First-principles data

1. gas-phase dissociation Ti(NHMe)4⁺ → Ti(NHMe)3 + NHMe⁺ (rearranged): ωB97M-V//ωB97X-D3(BJ) (remark: not checked against measurements) E_diss at 0 K 2.06 eV
2. the gas-phase dissociation n-C4H10⁺ → CH3CHCH2CH3⁺ + H, parent molecule: butane: ωB97M-V//ωB97X-D3(BJ) (remark: not checked against measurements) E_diss at 0 K 1.10 eV
3. ReI2⁺ → ReI⁺ + I (gas phase): ωB97M-V//ωB97X-D3(BJ) (remark: not checked against measurements) E_diss at 0 K 2.35 eV
4. gas-phase dissociation Rh(acac)(chd)⁻ → Rh(acac)⁻ + chd, acac: acetylacetonato, chd: 1,3-cyclohexadiene: ωB97M-V//ωB97X-D3(BJ) (remark: not checked against measurements; a ground state's spin is unsure; spin-contaminated) E_diss at 0 K 2.58 eV